Calculated properties

## Sm2O2Se (P-3m1)
EV93 results
total magnetic moment per atom: 2.00 μB/atom